Task: estimate the DFT-r2SCAN result for C on O's site next to F on O's site in monoclinic HfO2 (P21/c) (charge -1, on the O site with 4 Hf at 2.14 to 2.25 Å and the O site with 3 Hf at 2.04 to 2.14 Å) (remark: such values missed their lab check, which had only other elements; the frozen core may make Hf's shifts 10 to 20% too large).
Answer: initial-state Hf 4f BE shift vs. pristine bulk (one atom, 1.7 Å from defect center) -0.62 eV, initial-state Hf 4f BE shift vs. pristine bulk (one atom, 1.8 Å from defect center) -0.74 eV, initial-state Hf 4f BE shift vs. pristine bulk (one atom, 2.7 Å from defect center) -0.77 eV, initial-state Hf 4f BE shift vs. pristine bulk (one atom, 3.1 Å from defect center) -0.79 eV and initial-state Hf 4f BE shift vs. pristine bulk (one atom, 3.3 Å from defect center) -0.02 eV